Q: What does DFT-LDA give for Zr₂Se (#194)?
A: The DOS near EF (about ±0.2 eV) is 0.545 states/eV per atom.